Relaxed structures from a DFT study of a Si dangling bond (backed by one Ge, one O and one Si) near the interface of HfO2/SiO2 on Si0.5Ge0.5(001) strained to Si

They can include metastable forms and reference structures, such as a clean host or a free molecule. Learned potentials proposed many of the starting structures, and made any amorphous part.

A reaction's end (Ge40H5Hf33O131Si82, net moment 1 μB), relaxed in r2SCAN:
291
Lattice="10.8885 0 0 0 10.8885 0 1.0953 -0.3708 38.3968" pbc="T T T"
O 8.292 8.121 0.06
Si 9.454 9.255 0.146
Si 3.997 3.847 0.154
Si 3.965 9.46 0.215
Si 1.547 1.748 0.274
Si 1.943 7.028 0.257
Si 7.186 6.965 0.337
Si 7.613 1.841 0.388
Si 9.17 3.675 0.426
H 5.15 1.287 0.459
Si 5.525 2.506 1.363
Si 2.779 0.102 1.524
Si 0.17 8.072 1.455
Ge 5.56 8.236 1.495
Si 8.48 0.043 1.579
Si 3.027 5.481 1.59
Ge 0.057 2.796 1.712
Si 8.251 5.394 1.687
Ge 1.504 9.493 2.893
Ge 6.974 9.606 2.923
Si 4.175 1.377 2.984
Ge 6.895 4.003 3.043
Ge 1.544 4.199 2.997
Ge 4.314 6.843 3.028
Si 9.709 6.772 2.953
Ge 9.739 1.305 3.133
Si 8.341 8.171 4.294
Si 5.551 0.013 4.357
Si 8.337 2.711 4.434
Si 2.874 2.753 4.363
Si 0.139 5.481 4.414
Si 2.903 8.21 4.36
Ge 5.613 5.441 4.473
Ge 0.237 10.816 4.471
Ge 6.947 1.345 5.774
Ge 1.576 1.394 5.835
Ge 4.166 4.097 5.827
Si 9.697 4.086 5.801
Ge 1.541 6.84 5.764
Ge 7.037 6.853 5.817
Si 4.245 9.539 5.787
Ge 9.636 9.493 5.8
Si 2.93 0.01 7.209
Si 8.322 0.014 7.187
Ge 5.592 2.731 7.199
Si 11.023 2.721 7.206
Si 8.371 5.443 7.201
Si 2.871 5.504 7.212
Si 5.587 8.177 7.193
Ge 11.044 8.158 7.219
Ge 4.245 1.375 8.646
Si 9.665 1.356 8.584
Ge 1.53 4.104 8.582
Ge 6.976 4.108 8.611
Si 4.246 6.813 8.597
Ge 6.995 9.526 8.59
Ge 1.541 9.554 8.613
Ge 9.675 6.797 8.655
Ge 5.658 0.017 10.043
Si 10.98 -0.019 9.975
Si 8.319 2.696 9.984
Si 2.924 2.805 10.004
Si 5.574 5.45 10.002
Si 2.922 8.174 9.987
Si 8.336 8.192 10.041
Ge 11.06 5.432 10.067
Ge 1.525 1.368 11.246
Ge 9.604 4.064 11.419
Ge 6.951 6.804 11.399
Ge 1.571 6.852 11.434
Ge 4.278 9.515 11.419
Ge 7.015 1.387 11.508
Si 4.279 4.115 11.456
Si 9.664 9.539 11.452
Si 2.905 0.086 12.653
Ge 11.028 2.638 12.716
Si 2.956 5.511 12.828
Si 8.283 5.464 12.826
Si 11.038 8.189 12.81
Si 8.32 -0.051 12.922
Si 5.604 2.745 12.885
Ge 5.65 8.17 12.917
Ge 1.536 4.073 14.024
Ge 1.599 9.608 14.048
Si 4.226 1.311 14.162
Si 9.677 6.818 14.169
Ge 9.729 1.284 14.265
Ge 6.949 4.118 14.322
Ge 4.191 6.874 14.385
Ge 7.015 9.521 14.484
Si 2.626 2.51 15.378
Si 10.883 5.221 15.356
Si 0.531 0.191 15.527
Si 8.688 2.977 15.501
Si 3.251 8.787 15.535
Si 5.038 10.438 15.523
Si 5.828 5.769 15.66
Si 8.246 7.83 15.773
O 1.551 1.403 15.93
O 9.801 4.108 15.958
O 7.04 6.778 16.084
H 0.747 5.872 16.45
O 3.095 3.3 16.721
O 8.159 2.21 16.841
H 5.274 0.031 16.915
O 11.199 10.273 16.94
O 2.486 8.679 17.012
O 5.117 5.417 17.079
O 8.942 8.058 17.253
Si 1.289 9.367 17.887
Si 7.872 2.723 18.348
Si 2.612 3.362 18.267
O 6.492 3.564 18.255
O 10.049 5.896 18.326
O 1.088 3.963 18.374
Si 5.32 4.652 18.477
Si 9.804 7.487 18.516
O 11.239 8.233 18.555
O 9.253 3.455 18.825
O 2.699 1.876 18.877
O 3.833 4.194 18.969
Si 10.531 4.478 18.969
O 1.976 10.244 19.058
O 7.467 1.499 19.297
O 5.944 5.588 19.642
Si 2.095 0.76 19.861
O 9.019 7.739 19.945
O 0.6 1.296 20.227
O 6.7 10.071 20.312
O 10.77 4.722 20.539
Si 7.564 0.546 20.583
O 9.162 0.264 20.757
Si 6.421 5.191 21.142
O 2.97 0.594 21.204
Si 10.418 1.04 21.385
O 7.869 4.534 21.391
Si 9.233 7.994 21.539
Hf 6.037 8.802 21.646
O 5.327 4.151 21.776
O 6.425 6.664 21.845
O 10.413 8.949 21.889
O 7.115 1.211 21.977
O 3.298 5.758 21.99
O 10.06 2.421 22.232
Hf 9.756 4.469 22.15
O 4.184 8.234 22.203
O 9.359 6.583 22.394
O 7.901 8.578 22.379
O 2.889 3.146 22.501
Si 3.929 4.366 22.525
O 1.587 7.692 22.475
O 11.065 0.278 22.663
Si 3.053 7.186 22.694
O 5.426 10.283 22.905
Hf 3.189 1.036 23.119
Hf 0.728 9.232 23.441
O 11.331 4.816 23.467
O 2.618 9.956 23.611
Hf 7.626 6.644 23.661
Hf 6.617 0.852 23.866
O 4.944 1.964 23.913
O 1.625 1.81 24.056
O 6.511 5.015 24.142
O 3.878 4.605 24.181
Hf 10.471 1.539 24.287
O 8.445 1.984 24.334
O 8.9 4.87 24.272
O 3.387 7.212 24.37
O 5.92 7.624 24.362
Hf 1.883 3.827 24.496
Hf 4.474 9.198 24.453
O 11.503 7.83 24.981
Hf 10.472 6.034 25.057
O 8.776 7.459 25.111
O 10.673 10.598 25.057
O 6.26 10.149 25.219
Hf 7.542 3.611 25.334
Hf 5.081 5.929 25.307
O 3.757 0.336 25.378
O 11.039 3.076 25.582
O 1.422 5.482 25.788
O 6.621 1.674 25.874
Hf 4.584 2.202 26.048
O 2.757 3.009 26.221
O 5.628 4.015 26.252
Hf 2.197 7.318 26.331
O 3.758 8.773 26.355
O 6.743 6.274 26.643
O 3.802 6.027 26.831
O 8.643 9.771 26.847
O 9.832 5.996 26.93
Hf 6.857 -0.247 27.085
Hf 8.341 7.588 27.108
Hf 10.563 10.417 27.11
O 1.497 0.774 27.167
O 8.039 3.76 27.225
O 1.323 9.118 27.191
Hf 3.061 10.473 27.229
O 9.967 1.451 27.352
Hf 0.984 2.715 27.481
O 4.733 0.887 27.675
O 6.538 8.813 27.883
Hf 6.552 4.917 28.213
O 10.016 7.947 28.342
O 1.985 6.903 28.392
O 7.311 1.132 28.515
O 10.434 3.914 28.519
O 2.286 3.796 28.639
Hf 8.92 2.497 28.693
O 4.949 3.664 28.773
Hf 3.422 5.476 28.815
O 8.066 6.173 28.868
Hf 10 5.856 29.072
O 5.269 6.388 29.169
O 2.817 9.718 29.189
O 10.666 10.334 29.193
Hf 0.878 8.511 29.3
Hf 5.643 1.878 29.527
O 0.978 1.87 29.659
O 7.343 3.47 29.723
Hf 5.813 8.325 29.717
O 5.456 10.48 29.98
O 3.776 1.503 30.219
O 11.113 6.939 30.436
Hf 2.41 2.971 30.518
O 9.33 1.888 30.587
O 2.962 5.112 30.704
O 7.432 8.2 30.691
Hf 3.653 10.357 30.844
Hf 10.95 0.494 30.896
O 9.582 4.677 31.044
O 4.454 8.47 31.219
O 0.968 9.361 31.206
O 5.895 2.499 31.559
Hf 7.975 3.247 31.709
O 1.987 0.857 31.917
O 1.103 3.695 31.958
Si 10.627 4.514 32.257
Si 7.759 8.4 32.261
O 3.549 3.377 32.398
O 7.112 4.924 32.392
O 9.22 7.841 32.527
Hf 11.214 7.874 32.468
O 9.929 0.086 32.581
O 2.443 7.213 32.586
O 7.508 9.948 32.632
Si 4.875 2.586 32.834
Hf 2.565 5.186 32.782
O 7.855 1.703 32.933
O 11.284 5.817 32.934
O 3.241 9.829 33.019
O 6.546 7.587 33.075
Si 8.459 0.245 33.224
O 4.298 1.102 33.195
Si 2.78 0.467 33.308
O 4.767 5.94 33.27
Hf 4.1 7.955 33.3
O 9.807 3.593 33.353
Si 6.418 5.936 33.409
O 5.489 3.281 34.177
O 11.235 8.72 34.264
O 1.945 0.766 34.62
O 2.471 5.182 34.745
O 8.333 0.08 34.85
O 7.231 5.829 34.819
Si 10.032 3.456 35.013
O 3.444 7.596 35.142
O 11.544 2.879 35.37
O 8.81 2.558 35.534
O 3.526 2.49 35.645
O 9.704 4.937 35.553
O 9.288 7.476 35.569
Si 5.149 2.769 35.703
Si 10.79 8.135 35.694
Si 1.981 1.937 35.751
Si 8.533 6.058 35.776
Si 2.469 6.435 35.766
Si 7.887 1.263 35.851
O 6.257 1.546 35.869
O 11.85 6.967 36.05
O 5.451 3.779 36.946
O 10.847 9.202 36.952
H 5.939 -0.345 37.147
O 1.853 1.246 37.212
O 2.888 5.869 37.234
O 5.601 9.642 37.167
O 8.294 0.806 37.337
O 7.927 5.941 37.278
H 10.781 3.739 37.509
O 3.957 7.949 38.248
O 3.835 2.444 38.391

A reaction's end (Ge40H5Hf33O131Si82, net moment 1 μB), relaxed in r2SCAN:
291
Lattice="10.8885 0 0 0 10.8885 0 1.0953 -0.3708 38.3968" pbc="T T T"
O 8.321 8.126 0.005
Si 9.47 9.271 0.146
Si 4.042 3.836 0.175
Si 1.578 1.761 0.277
Si 1.933 6.996 0.297
Si 7.237 6.964 0.333
Si 7.493 1.806 0.447
Si 9.11 3.613 0.436
Si 3.94 9.382 0.41
Si 2.798 0.133 1.529
Si 5.644 2.738 1.547
Si 0.18 8.09 1.457
Ge 5.638 8.22 1.53
Si 8.492 0.04 1.567
Si 3.033 5.45 1.595
Ge 0.061 2.807 1.684
Si 8.299 5.404 1.679
Si 4.253 1.394 2.925
Si 9.739 6.782 2.949
Ge 1.522 9.507 2.897
Ge 1.548 4.184 3.003
Ge 4.311 6.842 3.023
Ge 7.03 9.614 2.951
Ge 9.744 1.321 3.114
Ge 6.916 4.087 3.068
Si 5.568 0.017 4.343
Si 2.912 2.737 4.318
Si 2.92 8.227 4.344
Si 8.376 8.165 4.299
Si 8.349 2.736 4.405
Si 0.151 5.485 4.413
Ge 5.625 5.486 4.498
Ge 0.238 10.844 4.464
Ge 1.609 1.409 5.818
Ge 6.969 1.359 5.753
Ge 4.179 4.092 5.805
Si 9.704 4.091 5.792
Ge 1.562 6.847 5.751
Ge 7.056 6.878 5.833
Si 4.26 9.549 5.776
Ge 9.658 9.501 5.799
Si 2.947 0.013 7.194
Si 8.337 0.023 7.172
Ge 5.606 2.736 7.182
Si 11.04 2.728 7.184
Si 8.384 5.446 7.197
Si 2.888 5.503 7.192
Si 5.598 8.197 7.19
Ge 11.065 8.163 7.211
Ge 4.256 1.384 8.632
Si 9.68 1.366 8.564
Ge 1.538 4.114 8.566
Ge 6.986 4.114 8.6
Si 4.258 6.819 8.58
Ge 9.686 6.807 8.644
Ge 7.003 9.547 8.583
Ge 1.558 9.562 8.602
Ge 5.663 0.029 10.037
Si 10.987 -0.014 9.959
Si 8.332 2.701 9.967
Si 2.932 2.814 9.986
Si 5.58 5.455 9.988
Si 2.935 8.177 9.973
Si 8.345 8.205 10.025
Ge 11.069 5.441 10.055
Ge 1.533 1.375 11.23
Si 4.284 4.121 11.444
Ge 9.612 4.072 11.405
Ge 6.959 6.813 11.382
Ge 1.579 6.861 11.424
Ge 4.286 9.52 11.411
Si 9.67 9.549 11.44
Ge 7.025 1.397 11.498
Si 2.909 0.092 12.641
Ge 11.034 2.645 12.702
Si 2.962 5.516 12.818
Si 8.29 5.473 12.81
Si 11.042 8.197 12.799
Si 8.327 -0.045 12.913
Si 5.608 2.753 12.873
Ge 5.657 8.174 12.907
Ge 1.539 4.08 14.014
Ge 1.601 9.616 14.038
Si 4.23 1.319 14.15
Si 9.68 6.827 14.159
Ge 9.733 1.294 14.256
Ge 6.954 4.129 14.305
Ge 4.195 6.88 14.377
Ge 7.02 9.529 14.473
Si 10.885 5.229 15.344
Si 2.629 2.515 15.367
Si 0.533 0.2 15.517
Si 8.691 2.99 15.487
Si 3.253 8.794 15.524
Si 5.039 10.444 15.51
Si 5.835 5.775 15.65
Si 8.248 7.838 15.764
O 1.555 1.409 15.928
O 9.804 4.118 15.957
O 7.041 6.787 16.083
H 0.746 5.879 16.442
O 3.098 3.303 16.716
O 8.152 2.23 16.83
H 5.274 0.037 16.903
O 11.201 10.283 16.935
O 2.488 8.684 17.005
O 5.135 5.408 17.075
O 8.941 8.063 17.251
Si 1.291 9.373 17.875
Si 7.876 2.723 18.341
Si 2.614 3.368 18.258
O 6.488 3.552 18.29
O 10.051 5.903 18.333
O 1.089 3.968 18.373
Si 5.321 4.652 18.475
Si 9.806 7.495 18.51
O 11.239 8.243 18.554
O 9.254 3.46 18.826
O 2.697 1.885 18.879
O 3.831 4.202 18.966
Si 10.532 4.482 18.962
O 1.978 10.247 19.054
O 7.496 1.483 19.283
O 5.938 5.592 19.646
Si 2.092 0.763 19.851
O 9.026 7.745 19.948
O 0.596 1.295 20.226
O 6.702 10.071 20.314
O 10.768 4.719 20.539
Si 7.567 0.546 20.58
O 9.161 0.255 20.785
Si 6.416 5.188 21.142
O 2.964 0.598 21.201
Si 10.423 1.038 21.389
O 7.865 4.536 21.402
Si 9.231 7.993 21.542
Hf 6.037 8.797 21.637
O 5.324 4.148 21.782
O 6.416 6.658 21.854
O 10.404 8.949 21.913
O 7.105 1.221 21.968
O 3.297 5.759 22.001
Hf 9.757 4.469 22.145
O 10.063 2.419 22.239
O 4.186 8.234 22.229
O 9.357 6.581 22.398
O 7.894 8.571 22.38
O 2.881 3.149 22.507
Si 3.927 4.365 22.53
O 1.587 7.694 22.486
O 11.082 0.282 22.667
Si 3.052 7.184 22.707
O 5.434 10.276 22.902
Hf 3.178 1.037 23.111
O 11.327 4.817 23.474
Hf 0.728 9.234 23.45
O 2.62 9.959 23.618
Hf 7.621 6.636 23.66
Hf 6.613 0.855 23.854
O 4.934 1.957 23.91
O 1.626 1.814 24.07
O 3.878 4.598 24.189
O 6.507 5.009 24.156
Hf 10.471 1.542 24.286
O 8.444 1.983 24.337
O 8.897 4.869 24.281
O 3.383 7.205 24.383
O 5.919 7.615 24.379
Hf 1.88 3.83 24.502
Hf 4.478 9.193 24.451
O 11.5 7.831 24.992
Hf 10.469 6.034 25.06
O 8.771 7.455 25.115
O 10.673 10.604 25.065
O 6.261 10.151 25.215
Hf 7.543 3.609 25.342
Hf 5.078 5.925 25.318
O 3.754 0.336 25.391
O 11.035 3.076 25.59
O 1.417 5.482 25.797
O 6.615 1.674 25.872
Hf 4.577 2.202 26.043
O 2.752 3.014 26.233
O 5.627 4.013 26.269
Hf 2.195 7.319 26.34
O 3.754 8.773 26.359
O 6.74 6.275 26.658
O 3.798 6.024 26.845
O 9.828 5.997 26.938
O 8.646 9.769 26.852
Hf 6.865 -0.238 27.074
Hf 8.342 7.585 27.108
Hf 10.566 10.421 27.116
O 1.496 0.777 27.184
O 8.035 3.758 27.236
O 1.321 9.121 27.201
Hf 3.063 10.476 27.231
O 9.965 1.453 27.364
Hf 0.979 2.718 27.484
O 4.727 0.9 27.684
O 6.53 8.824 27.877
Hf 6.549 4.918 28.222
O 1.982 6.904 28.404
O 10.014 7.943 28.354
O 7.303 1.135 28.517
O 10.429 3.913 28.531
Hf 8.916 2.496 28.703
O 2.277 3.797 28.657
O 4.941 3.679 28.796
Hf 3.419 5.476 28.828
O 8.064 6.17 28.881
Hf 9.997 5.855 29.081
O 5.265 6.397 29.179
O 2.812 9.719 29.198
O 10.66 10.334 29.205
Hf 0.872 8.51 29.309
Hf 5.637 1.885 29.529
O 0.966 1.869 29.685
O 7.337 3.467 29.733
Hf 5.812 8.335 29.703
O 5.449 10.486 29.99
O 3.768 1.509 30.228
O 11.111 6.934 30.448
Hf 2.398 2.971 30.532
O 9.315 1.877 30.6
O 2.947 5.12 30.722
O 7.431 8.221 30.68
Hf 3.646 10.369 30.844
Hf 10.937 0.489 30.913
O 9.582 4.663 31.065
O 4.447 8.467 31.211
O 0.957 9.357 31.22
O 5.888 2.502 31.569
Hf 7.97 3.237 31.72
O 1.989 0.846 31.93
O 1.095 3.68 31.99
Si 10.614 4.497 32.287
Si 7.755 8.408 32.251
O 3.543 3.377 32.414
O 7.12 4.924 32.396
O 9.21 7.838 32.524
Hf 11.202 7.868 32.475
O 9.919 0.098 32.609
O 2.435 7.212 32.616
O 7.501 9.951 32.639
Si 4.874 2.592 32.849
Hf 2.547 5.175 32.795
O 7.837 1.702 32.957
O 11.277 5.805 32.958
O 3.263 9.827 33.029
O 6.54 7.593 33.06
Si 8.445 0.246 33.249
O 4.299 1.107 33.215
Hf 4.119 7.939 33.241
Si 2.786 0.463 33.317
O 4.779 5.941 33.262
O 9.786 3.575 33.377
Si 6.429 5.939 33.408
O 5.492 3.288 34.191
O 11.227 8.754 34.248
O 1.959 0.754 34.636
O 2.547 5.262 34.751
O 7.245 5.858 34.815
O 8.286 0.063 34.875
Si 10 3.424 35.042
O 3.577 7.681 35.201
O 11.525 2.86 35.371
O 3.5 2.534 35.636
O 8.777 2.521 35.571
O 9.692 4.913 35.568
O 9.335 7.463 35.562
Si 5.128 2.774 35.713
Si 10.818 8.168 35.691
O 6.172 1.481 35.85
Si 1.972 1.938 35.758
Si 8.549 6.062 35.782
Si 2.551 6.505 35.782
Si 7.827 1.238 35.886
O 1.045 7.046 36.024
H 4.729 8.98 36.419
H 5.533 10.372 36.691
O 10.863 9.234 36.944
O 5.495 3.761 36.953
O 5.388 9.452 36.984
O 1.885 1.238 37.213
O 2.916 5.889 37.238
O 7.923 5.965 37.273
O 8.13 0.775 37.389
H 10.696 3.665 37.503
O 3.972 7.914 38.262
O 3.942 2.364 38.355

A reaction's end (Ge40H5Hf33O131Si82, net moment 1 μB), relaxed in r2SCAN:
291
Lattice="10.8885 0 0 0 10.8885 0 1.0953 -0.3708 38.3968" pbc="T T T"
O 2.825 2.729 0.054
O 8.298 8.092 0.111
Si 9.449 9.236 0.149
Si 3.974 9.378 0.075
Si 1.572 1.713 0.248
Si 4.019 3.835 0.15
Si 1.902 6.965 0.232
Si 7.191 6.932 0.338
Si 7.484 1.786 0.408
Si 9.111 3.602 0.436
Si 2.819 0.038 1.437
Si 5.632 2.712 1.531
Si 0.176 8.061 1.46
Ge 5.553 8.216 1.468
Si 8.454 0.016 1.573
Si 3.002 5.446 1.589
Ge 0.053 2.765 1.681
Si 8.286 5.378 1.694
Si 4.227 1.332 2.873
Si 9.732 6.757 2.947
Ge 1.53 9.487 2.86
Ge 6.973 9.564 2.911
Ge 1.532 4.157 2.981
Ge 4.297 6.833 2.995
Ge 9.726 1.291 3.106
Ge 6.901 4.053 3.059
Si 5.557 -0.008 4.331
Si 2.898 2.697 4.298
Si 8.346 8.143 4.292
Si 8.334 2.708 4.432
Si 0.145 5.453 4.415
Si 2.902 8.198 4.359
Ge 0.242 10.806 4.447
Ge 5.603 5.465 4.486
Ge 6.952 1.32 5.754
Ge 1.593 1.376 5.803
Ge 4.168 4.06 5.783
Si 9.7 4.069 5.798
Ge 1.55 6.813 5.752
Ge 7.037 6.845 5.821
Si 4.252 9.527 5.772
Ge 9.651 9.474 5.776
Si 2.933 -0.009 7.2
Si 8.334 -0.005 7.179
Ge 5.598 2.713 7.188
Si 11.039 2.703 7.193
Si 8.37 5.424 7.205
Si 2.881 5.47 7.2
Ge 11.052 8.137 7.215
Si 5.594 8.172 7.195
Si 9.677 1.339 8.57
Ge 4.247 1.361 8.632
Ge 1.535 4.085 8.575
Ge 6.978 4.087 8.606
Si 4.255 6.79 8.584
Ge 9.677 6.783 8.647
Ge 1.547 9.534 8.604
Ge 7.002 9.514 8.587
Ge 5.662 0.007 10.045
Si 10.986 -0.037 9.973
Si 8.327 2.676 9.982
Si 2.928 2.788 10.008
Si 5.579 5.433 10.003
Si 2.928 8.151 9.982
Si 8.34 8.176 10.047
Ge 11.064 5.418 10.068
Ge 1.529 1.349 11.244
Ge 9.608 4.049 11.416
Ge 1.577 6.836 11.432
Ge 6.956 6.784 11.4
Ge 4.285 9.496 11.411
Ge 7.02 1.372 11.508
Si 4.284 4.1 11.458
Si 9.67 9.524 11.452
Si 2.909 0.068 12.661
Ge 11.034 2.622 12.723
Si 8.285 5.444 12.841
Si 2.96 5.496 12.834
Si 11.043 8.171 12.814
Si 8.324 -0.068 12.926
Si 5.611 2.732 12.891
Ge 5.655 8.155 12.923
Ge 1.539 4.061 14.027
Ge 1.602 9.59 14.049
Si 4.23 1.299 14.165
Si 9.683 6.803 14.173
Ge 9.73 1.269 14.268
Ge 6.949 4.1 14.337
Ge 4.192 6.866 14.388
Ge 7.021 9.505 14.487
Si 2.628 2.501 15.391
Si 10.888 5.207 15.367
Si 0.532 0.173 15.535
Si 8.689 2.954 15.524
Si 3.252 8.78 15.549
Si 5.046 10.43 15.527
Si 5.825 5.758 15.678
Si 8.256 7.816 15.786
O 1.553 1.387 15.915
O 9.804 4.091 15.948
O 7.047 6.763 16.071
H 0.756 5.858 16.456
O 3.086 3.293 16.728
H 5.293 0.023 16.916
O 8.172 2.183 16.856
O 11.203 10.258 16.939
O 2.491 8.68 17.017
O 5.105 5.428 17.089
O 8.949 8.049 17.254
Si 1.292 9.363 17.907
O 6.5 3.574 18.203
Si 2.608 3.355 18.285
O 10.05 5.889 18.319
Si 7.869 2.72 18.364
O 1.087 3.964 18.377
Si 5.326 4.649 18.488
Si 9.806 7.477 18.534
O 11.245 8.219 18.55
O 9.254 3.454 18.817
O 2.69 1.866 18.878
O 3.84 4.182 18.968
Si 10.53 4.477 18.99
O 1.975 10.247 19.065
O 7.432 1.518 19.319
O 5.958 5.575 19.645
Si 2.093 0.761 19.888
O 9.019 7.741 19.946
O 0.597 1.295 20.239
O 6.689 10.079 20.326
O 10.766 4.729 20.55
Si 7.551 0.553 20.606
O 9.155 0.286 20.743
O 2.973 0.597 21.218
Si 6.429 5.201 21.16
Si 10.407 1.051 21.399
O 7.874 4.533 21.387
Si 9.234 8.006 21.548
Hf 6.028 8.819 21.682
O 5.326 4.167 21.783
O 6.439 6.68 21.841
O 10.424 8.958 21.868
O 7.115 1.212 22.001
O 3.291 5.765 21.991
O 4.171 8.238 22.146
O 10.055 2.436 22.234
Hf 9.755 4.479 22.179
O 9.355 6.594 22.393
O 7.911 8.597 22.388
O 2.898 3.15 22.509
Si 3.927 4.38 22.538
O 1.582 7.701 22.477
O 11.04 0.284 22.677
Si 3.052 7.201 22.687
O 5.408 10.302 22.929
Hf 3.196 1.046 23.146
Hf 0.723 9.239 23.448
O 11.333 4.826 23.474
O 2.611 9.962 23.615
Hf 7.632 6.671 23.678
Hf 6.616 0.862 23.901
O 4.945 1.981 23.932
O 1.62 1.818 24.059
O 6.514 5.041 24.141
O 3.875 4.627 24.188
Hf 10.468 1.549 24.314
O 8.443 1.999 24.343
O 8.901 4.883 24.273
O 5.919 7.654 24.345
O 3.395 7.24 24.36
Hf 1.882 3.838 24.514
Hf 4.463 9.223 24.484
O 11.498 7.837 24.983
Hf 10.469 6.041 25.083
O 8.777 7.47 25.129
O 10.672 10.607 25.065
O 6.253 10.163 25.246
Hf 7.532 3.626 25.345
Hf 5.083 5.95 25.311
O 3.75 0.347 25.381
O 11.042 3.092 25.593
O 1.427 5.495 25.793
O 6.62 1.691 25.89
Hf 4.583 2.216 26.074
O 2.756 3.021 26.231
O 5.62 4.032 26.246
Hf 2.192 7.333 26.342
O 3.754 8.787 26.371
O 6.74 6.286 26.646
O 3.803 6.05 26.828
O 8.635 9.781 26.861
O 9.84 6.01 26.95
Hf 6.845 -0.251 27.124
Hf 8.337 7.6 27.137
Hf 10.553 10.437 27.126
O 1.496 0.789 27.177
O 8.032 3.777 27.229
O 1.315 9.134 27.195
O 9.958 1.472 27.347
Hf 3.052 10.483 27.255
Hf 0.983 2.729 27.511
O 4.728 0.889 27.682
O 6.542 8.81 27.911
Hf 6.548 4.932 28.23
O 1.979 6.916 28.386
O 10.006 7.957 28.366
O 7.307 1.145 28.525
O 10.426 3.933 28.534
Hf 8.912 2.513 28.699
O 2.288 3.812 28.651
O 4.95 3.667 28.771
Hf 3.418 5.493 28.818
O 8.067 6.179 28.876
Hf 10.003 5.872 29.107
O 5.268 6.399 29.183
O 2.829 9.703 29.199
O 10.658 10.356 29.19
Hf 0.873 8.532 29.309
Hf 5.634 1.88 29.547
O 0.969 1.896 29.651
O 7.342 3.49 29.731
Hf 5.818 8.336 29.77
O 5.456 10.492 29.975
O 3.767 1.513 30.232
O 11.141 6.957 30.446
Hf 2.4 2.997 30.546
O 9.319 1.902 30.592
O 2.944 5.162 30.697
O 7.469 8.199 30.683
Hf 10.946 0.521 30.905
Hf 3.653 10.355 30.867
O 9.582 4.7 31.072
O 0.961 9.41 31.193
O 4.515 8.518 31.308
O 5.906 2.484 31.569
Hf 7.981 3.253 31.722
O 1.944 0.95 31.918
O 1.111 3.744 31.967
Si 10.637 4.549 32.284
Si 7.817 8.404 32.253
O 3.58 3.448 32.364
O 7.09 4.908 32.412
O 9.281 7.863 32.52
Hf 11.293 7.914 32.492
O 9.964 0.143 32.619
O 7.566 9.961 32.588
O 2.44 7.296 32.664
Si 4.86 2.608 32.823
Hf 2.606 5.305 32.776
O 7.868 1.72 32.963
O 11.281 5.858 32.957
O 3.114 9.856 32.954
O 6.627 7.574 33.066
Si 8.475 0.256 33.233
O 4.253 1.136 33.185
Si 2.739 0.496 33.29
O 4.773 6.015 33.322
O 9.813 3.609 33.374
Si 6.42 5.954 33.412
Hf 4.218 8.096 33.483
O 5.459 3.308 34.175
O 11.227 8.735 34.309
O 1.929 0.792 34.624
H 5.128 9.34 34.628
O 2.415 5.112 34.743
O 7.211 5.812 34.841
O 8.316 0.062 34.857
Si 10.01 3.438 35.027
O 3.38 7.522 35.219
O 11.522 2.882 35.418
O 8.815 2.516 35.573
O 9.676 4.912 35.59
O 9.256 7.468 35.604
Si 1.972 1.958 35.745
O 3.514 2.517 35.685
Si 5.138 2.78 35.689
Si 10.768 8.109 35.702
Si 8.513 6.041 35.779
Si 2.397 6.358 35.763
Si 7.842 1.234 35.852
O 6.238 1.578 35.851
O 11.787 6.913 36.085
H 5.397 9.405 36.178
O 5.447 3.778 36.962
O 10.838 9.179 36.972
O 5.701 9.575 37.112
O 1.865 1.25 37.213
O 2.792 5.77 37.253
O 7.913 5.918 37.296
O 8.198 0.776 37.361
H 10.698 3.674 37.517
O 3.94 7.864 38.232
